Simulation summary

We ran r2SCAN+rVV10 on Ge_1 on Ta(100) and found that its shortest adatom–Ta bond length at the saddle point of the hop with the lowest activation energy is 2.52 Å, its height above the topmost atom of the clean surface at the saddle point of the lowest-barrier hop is 1.62 Å, its q_Bader at the saddle point of the easiest hop is -0.66 e and its adatom local spin magnetic moment, magnitude, by Hirshfeld analysis at the saddle of the minimum-barrier hop is 0.00 μ_B.